First-principles data

When YCuAl5 (P4/mmm, no. 123) is calculated with DFT (LDA), the DOS near E_F (about ±0.2 eV) is 0.333 states/eV per atom.

We ran hybrid DFT (HSE06) on LiCuGa2Se4 (I-42m) and found that its calculated band gap E_g is 1.60 eV.

We ran B1WC on B2NP (Pmn21) and found that its calculated band gap E_g is 1.19 eV.

When Nb5In (P4/mmm, no. 123) (+2.4% biaxial strain in the (001) plane) is calculated with AM05, the DOS near E_F (about ±0.2 eV) is 0.744 states/eV per atom, the E_strained − E_unstrained is 16.15 meV/atom and the average in-plane normal stress (+ tensile, − compressive) is 6.196 GPa.

When NaS2F2 (C2/m, no. 12) is calculated with r2SCAN+rVV10, the calculated band gap E_g is 0.00 eV.

We ran TASK on NaFeI4 (I-4, no. 82) (remark: not the ground state) and found that its total magnetic moment per atom is 0.83 Bohr magnetons per atom.

When GaAl6As7 (R3m) is calculated with DFT (r2SCAN), the lattice parameter a is 4.015 Å, the lattice parameter c is 68.81 Å, the crystallographic density D_x is 3.922 g/cc and the average nearest-neighbor distance is 2.457 Å.

We ran PET-MAD-S 1.6 (machine-learned potential) on AgGa3As2Se2 (P-4m2, no. 115) (remark: without LO-TO splitting) and found that its ω_max(Γ) is 270 cm⁻¹.